DFT results

transition-state theory on rev-vdW-DF2//r2SCAN+rVV10 gives MoO2Cl2 adsorbed on a full inhibitor layer of butanethiol (bound by BuSH + F* → C4H9S* + HF; 4.2 per nm²) on amorphous HfO$_2$ slab terminated by 6.7 F per nm² (1.19 nm² cell, gas at 10 Pa) (remark: not checked against measurements; one patch of a glass that a learned potential made; the slab has a lower form; with estimated vibrations) a log10 of the equilibrium fractional coverage by the intact molecule, ignoring reactions (400 °C) of -8.1. transition-state theory on optB88-vdW//r2SCAN+rVV10 predicts that tricarbonyl(trimethylenemethane)ruthenium adsorbed on a full inhibitor layer of aniline (bound by aniline → aniline*; 0.9 per nm²) on amorphous Al2O3 with 7.2 F per nm² (1.11 nm² cell, gas at 10 Pa) (remark: not checked against measurements; one patch of a glass that a learned potential made; the slab has a lower form; with estimated vibrations) has a log10 of the equilibrium fractional coverage by the intact molecule, ignoring reactions (250 °C) of -6.0. transition-state theory on ωB97M-V//r2SCAN+rVV10 predicts that tricarbonyl(trimethylenemethane)ruthenium adsorbed on β-Si$_3$N$_4$(0001) surface terminated with 6.0 Si-H and 6.0 NH groups per nm² (1.50 nm² cell, gas at 10 Pa) (remark: not checked against measurements) has a log10 of the equilibrium fractional coverage by the intact molecule, ignoring reactions (250 °C) of -8.2. transition-state theory on optB88-vdW//r2SCAN+rVV10 predicts that bis(ethylcyclopentadienyl)ruthenium adsorbed on a full inhibitor layer of (diethylamino)trimethylsilane (bound by SiMe3(NEt2) → SiC7H18N* + ½ H2; 1.9 per nm²), less one molecule per cell, on bare Ru(0001) slab (1.57 nm² cell, gas at 10 Pa) (remark: not checked against measurements; the inhibitors move aside, over an unknown barrier; with estimated vibrations) has a log10 of the equilibrium fractional coverage by the intact molecule, ignoring reactions (250 °C) of 0.0. transition-state theory on rev-vdW-DF2//r2SCAN+rVV10 gives H2 adsorbed on amorphous TiO2 with 4.1 OH per nm², carrying the product of O-H* + Ru(acac)3 → O-Ru(acac)2* + Hacac (1.46 nm² cell, gas at 10 Pa) (remark: not checked against measurements; one patch of a glass that a learned potential made; the precursor's own reaction is doubtful) a log10 of the equilibrium fractional coverage by the intact molecule, ignoring reactions (250 °C) of -8.8. transition-state theory on optB88-vdW//r2SCAN+rVV10 predicts that H2 adsorbed on amorphous MoO3 with 4.1 OH per nm² (a model of molybdenum's native oxide), carrying the product of Mo(MeCp)(CO)2(NO) → Mo(MeCp)(CO)(NO)* + CO (1.46 nm² cell, gas at 10 Pa) (remark: not checked against measurements; one patch of a glass that a learned potential made; the precursor's own reaction is doubtful) has a log10 of the equilibrium fractional coverage by the intact molecule, ignoring reactions (250 °C) of -7.8. transition-state theory on rev-vdW-DF2//r2SCAN+rVV10 predicts that H2 adsorbed on a full inhibitor layer of 1,3-dimethylimidazol-2-ylidene (bound by IMe → C5H7N2* + ½ H2; 3.4 per nm²) on bare Cu(111) slab (1.48 nm² cell, gas at 10 Pa) (remark: r2SCAN+rVV10 missed its lab check on layers' densities and losses) has a log10 of the equilibrium fractional coverage by the intact molecule, ignoring reactions (250 °C) of -7.3. transition-state theory on rev-vdW-DF2//r2SCAN+rVV10 predicts that tricarbonyl(trimethylenemethane)ruthenium adsorbed on a full inhibitor layer of butylphosphonic acid (bound by BuPO3H2 → PC4H10O3* + ½ H2; 5.4 per nm²) on bare Co(0001) slab (1.47 nm² cell, gas at 10 Pa) (remark: not checked against measurements; with estimated vibrations) has a log10 of the equilibrium fractional coverage by the intact molecule, ignoring reactions (250 °C) of -11.7. transition-state theory on rev-vdW-DF2//r2SCAN+rVV10 gives tricarbonyl(1,3-cyclohexadiene)ruthenium adsorbed on a full inhibitor layer of ethanol (bound by EtOH → C2H5O* + ½ H2; 6.7 per nm²), less one molecule per cell, on bare TiN(100) (1.78 nm² cell, gas at 10 Pa) (remark: not checked against measurements; with estimated vibrations) a log10 of the equilibrium fractional coverage by the intact molecule, ignoring reactions (250 °C) of -9.6. transition-state theory on rev-vdW-DF2//r2SCAN+rVV10 predicts that NH3 adsorbed on a full inhibitor layer of aniline (bound by aniline → C6H6N* + ½ H2; 2.7 per nm²) on bare W(110) slab (1.48 nm² cell, gas at 10 Pa) (remark: r2SCAN+rVV10 missed its lab check on layers' densities and losses; includes a rearrangement of the surface) has a log10 of the equilibrium fractional coverage by the intact molecule, ignoring reactions (250 °C) of -10.1. transition-state theory on r2SCAN+rVV10 predicts that bis(ethylcyclopentadienyl)ruthenium adsorbed on a full inhibitor layer of (dimethylamino)trimethylsilane (bound by SiMe3(NMe2) → SiC5H14N* + ½ H2; 1.9 per nm²) on bare Ir(111) (1.59 nm² cell, gas at 10 Pa) (remark: not checked against measurements; with estimated vibrations) has a log10 of the equilibrium fractional coverage by the intact molecule, ignoring reactions (250 °C) of -6.6. transition-state theory on HSE06-D3(BJ)//r2SCAN+rVV10 gives Mo(CO)6 adsorbed on a full inhibitor layer of octylphosphonic acid (bound by OctPO3H2 + OH* → PC8H18O3* + H2O; 4.1 per nm²), less one molecule per cell, on amorphous SiO2 with 4.1 OH per nm² (1.45 nm² cell, gas at 10 Pa) (remark: not checked against measurements; one patch of a glass that a learned potential made; the reference layer relaxed to a lower form; the slab has a lower form; with estimated vibrations) a log10 of the equilibrium fractional coverage by the intact molecule, ignoring reactions (250 °C) of -8.4. transition-state theory on rev-vdW-DF2//r2SCAN+rVV10 predicts that MoO2Cl2 adsorbed on a full inhibitor layer of butanethiol (bound by BuSH → C4H9S* + ½ H2; 5.9 per nm²), less one molecule per cell, on bare Mo(110) slab (1.54 nm² cell, gas at 10 Pa) (remark: not checked against measurements; it binds more strongly between the inhibitors; the adsorbed precursor is ionized, so this holds only at about one per cell; with estimated vibrations) has a log10 of the equilibrium fractional coverage by the intact molecule, ignoring reactions (400 °C) of -7.8. transition-state theory on optB88-vdW//r2SCAN+rVV10 gives bis(acetylacetonato)dioxomolybdenum adsorbed on m-ZrO$_2$($\bar{1}$11) hydroxylated with 4.5 bridging OH nm⁻² (1.33 nm² cell, gas at 10 Pa) (remark: not checked against measurements; includes a rearrangement of the surface) a log10 of the equilibrium fractional coverage by the intact molecule, ignoring reactions (250 °C) of 0.0. transition-state theory on optB88-vdW//r2SCAN+rVV10 gives MoCl5 adsorbed on a full inhibitor layer of 3-hexyne (bound by hexyne + H* → C6H11*; 2.8 per nm²), less one molecule per cell, on OH-terminated wz-CoO(0001), 5.7 bridge-bonded OH per nm², a model for cobalt's native oxide (1.40 nm² cell, gas at 10 Pa) (remark: not checked against measurements; this method nearly closes the oxide's gap; with estimated vibrations) a log10 of the equilibrium fractional coverage by the intact molecule, ignoring reactions (400 °C) of 0.0. transition-state theory on rev-vdW-DF2//r2SCAN+rVV10 predicts that (cyclopentadienyl)tris(dimethylamido)hafnium adsorbed on Cl-terminated Si(100)-(2×1), one Cl per surface dimer atom (1.18 nm² cell, gas at 10 Pa) (remark: not checked against measurements; an electron probably moves on adsorption) has a log10 of the equilibrium fractional coverage by the intact molecule, ignoring reactions (250 °C) of -10.4. transition-state theory on optB88-vdW//r2SCAN+rVV10 gives H2 adsorbed on Cu2O(100) with 5.6 bridging OH per nm² (a model of copper's native oxide), carrying the product of O-H* + Ru(dmpd)2 → O-Ru(dmpd)* + Hdmpd (1.43 nm² cell, gas at 10 Pa) (remark: not checked against measurements; a bond of the adsorbed molecule is much longer than in the gas; the precursor's own reaction is doubtful; the reference surface relaxed to a lower form) a log10 of the equilibrium fractional coverage by the intact molecule, ignoring reactions (250 °C) of -10.6. transition-state theory on rev-vdW-DF2//r2SCAN+rVV10 gives MoO2Cl2 adsorbed on a full inhibitor layer of aniline (bound by aniline + OH* → C6H6N* + H2O; 4.9 per nm²), less one molecule per cell, on OH-terminated wurtzite ZnO(0001) with a bridging hydroxyl density of 5.6 nm⁻² (1.44 nm² cell, gas at 10 Pa) (remark: not checked against measurements; the polar slab has an unscreened field; with estimated vibrations) a log10 of the equilibrium fractional coverage by the intact molecule, ignoring reactions (400 °C) of -12.8. transition-state theory on optB88-vdW//r2SCAN+rVV10 predicts that tricarbonyl(cycloheptatriene)molybdenum adsorbed on amorphous WO$_3$ slab with a surface OH density of 4.1 per nm², modeling the native oxide on tungsten (1.46 nm² cell, gas at 10 Pa) (remark: not checked against measurements; one patch of a glass that a learned potential made) has a log10 of the equilibrium fractional coverage by the intact molecule, ignoring reactions (250 °C) of -5.1. transition-state theory on rev-vdW-DF2//r2SCAN+rVV10 gives MoCl5 adsorbed on a full inhibitor layer of ethanol (bound by EtOH → C2H5O* + H*; 5.1 per nm²) on bare C54-TiSi2(001) (1.57 nm² cell, gas at 10 Pa) (remark: not checked against measurements; the adsorbed precursor is ionized, so this holds only at about one per cell; the slab has a lower form; with estimated vibrations) a log10 of the equilibrium fractional coverage by the intact molecule, ignoring reactions (400 °C) of -4.5.